DFT results

Calculations on Mg2ZnAs2 (P3m1) (-1.5% biaxial strain in the (0001) plane) with HSE06 yield a calculated minimum vertical band gap of 1.689 eV.
With HSE06, we obtain for Tl2K2Rb3CsTe4 (Pm) a calculated minimum vertical band gap of 2.272 eV.
With PBEsol, we obtain for NaAgHgGeSSe3 (P1) (-2% biaxial strain in the (010) plane) a calculated minimum vertical band gap of 0.461 eV.
With B1WC, we obtain for Zn3Be3S5Se (P3m1) (-1% isotropic strain within the (0001) plane) a calculated minimum vertical band gap of 3.200 eV.
With PBE0, we obtain for kawazulite (Bi2Te2Se) (ε = +3% along [1-100], all other strain components zero) a calculated minimum vertical band gap of 1.128 eV. Experiment gives unstrained Bi2Te2Se (R-3m) a band gap of 0.29 eV (maximum of Bi2Te3-Bi2Se3 alloy series, near this composition).
Calculations on potassium thallium indium chloride (K2TlInCl8) (I-4) (P = 1 GPa) with AM05 yield a calculated minimum vertical band gap of 2.697 eV.
Calculations on cesium potassium indium chloride (CsK2InCl4) (P2/m) (with the lattice vectors of RbK2InCl4) with HSE06 yield a calculated minimum vertical band gap of 4.416 eV.
Calculations on Na2MgGeSe4 (I-4) (at 1 GPa) with r2SCAN+rVV10 (remark: doubtful: it relaxed to a cell whose proportions differ from the given one's by over 8%) yield a calculated minimum vertical band gap of 2.409 eV.
Calculations on ordered Zn0.8Hg0.2S (R3m) with BLYP yield a calculated minimum vertical band gap of 0.704 eV.
Calculations on As2Te5 (Fdd2) with SCAN+rVV10 yield a calculated minimum vertical band gap of 0.954 eV.
Calculations on Ga2Si2S3O3 (P1) with HSE06 yield a calculated minimum vertical band gap of 3.202 eV.
With r2SCAN, we obtain for Zn2Li2RbCsO4 (C222) a calculated minimum vertical band gap of 3.058 eV.
Calculations on radium sulfide (RaS2) (C2/c) with HISS yield a calculated minimum vertical band gap of 3.430 eV, a GH of 13.81 GPa, a modulus of elasticity (Hill average) of 36.79 GPa, a Poisson's ratio (Hill) of 0.332, a longitudinal acoustic velocity (polycrystalline average) of 3.294 km/s and a shear sound speed (polycrystalline) of 1.652 km/s.
With rSCAN, we obtain for ordered Na0.5K0.5F (R-3m) a calculated minimum vertical band gap of 6.761 eV.
With vdW-DF-C09, we obtain for TiIrBi intermetallic (F-43m) (P = 2 GPa) a calculated minimum vertical band gap of 0.855 eV.
Calculations on Li5H4F (R-3m) with OFR2 yield a calculated minimum vertical band gap of 3.984 eV.
Calculations on BiSb3Se2Te4 (R3m) with MN15 yield a calculated minimum vertical band gap of 1.290 eV.
With optB86b-vdW+U, we obtain for Zn3Cd3S2Se4 (P3m1) (+1.6% strain applied along the [1-100] axis) a calculated minimum vertical band gap of 0.755 eV.
With r2SCANh, we obtain for ScCd3AlO6 (R3m) (at 16 GPa) a calculated minimum vertical band gap of 1.837 eV.
Calculations on calcium magnesium mercury fluoride (CaMgHgF6) (Imm2) with DD-PBE0 yield a calculated minimum vertical band gap of 7.542 eV.
With HSE06+D3(BJ), we obtain for ordered SnS0.25Se1.75 (P3m1) a calculated minimum vertical band gap of 1.640 eV.
Calculations on GaIn2PAs2 (P3m1) with HSE06 yield a calculated minimum vertical band gap of 0.625 eV and an orientationally averaged effective hole mass (harmonic average) of 0.112 mₑ.
Calculations on scheelite NbLuO4 (I4_1/a) (biaxially strained by +1% in the (001) plane, cell otherwise fixed) with HSE06 yield a calculated minimum vertical band gap of 5.420 eV.
Calculations on InTlSr2Br5Cl (P1) with DD-RSH-CAM yield a calculated minimum vertical band gap of 5.549 eV.